First-principles data

InScN2 (P3m1), -1% uniaxial strain along [1-100] / GGA-PBEsol (remark: doubtful) / hole effective mass mh* harmonically averaged over directions: 0.536 m_0
hexagonal WSi2 (P6222), -3% biaxial strain in the (0001) plane / GGA-PBE (remark: doubtful: the gap is so narrow that the bands may be inverted) / hole effective mass mh* harmonically averaged over directions: 0.566 m_0
BaLaScO4 (No. 107) / GGA-PBE / hole effective mass mh* harmonically averaged over directions: 1.512 m_0
SnGe2N4 (Imma), +2% biaxial strain in the (001) plane / GGA-PBEsol / hole effective mass mh* harmonically averaged over directions: 0.701 m_0 / strain-induced change in total energy: 9.165 meV/atom / mean in-plane stress (negative in compression): 6.454 GPa
Pb3CdTe4 (Imma) / r²SCAN (remark: doubtful: the gap is so narrow that the bands may be inverted) / hole effective mass mh* harmonically averaged over directions: 0.277 m_0
VNbO5 (No. 6), (001)-plane biaxial strain: +1.6% / LDA / hole effective mass mh* harmonically averaged over directions: 2.058 m_0
Ba4SrO5 (No. 139) / GGA-PBE / hole effective mass mh* harmonically averaged over directions: 1.031 m_0
Ge3N4 (I-43d), +0.75% biaxial strain in the (111) plane / GGA-PBEsol / hole effective mass mh* harmonically averaged over directions: 1.462 m_0 / strain-induced change in total energy: 1.597 meV/atom / mean in-plane stress (negative in compression): 3.231 GPa
3R-AgAlO2 / r²SCAN (remark: doubtful) / hole effective mass mh* harmonically averaged over directions: 1.069 m_0
Mo4SSe5Te2 (No. 156), (0001)-plane biaxial strain: +1.6% / PBE+D3(BJ) (remark: doubtful: the gap is so narrow that the bands may be inverted) / hole effective mass mh* harmonically averaged over directions: 0.827 m_0
TlAlH4 (C2/c) / r²SCAN / hole effective mass mh* harmonically averaged over directions: 0.526 m_0
BaPbZr2O6 (No. 38) / GGA-PBEsol (remark: doubtful) / hole effective mass mh* harmonically averaged over directions: 1.592 m_0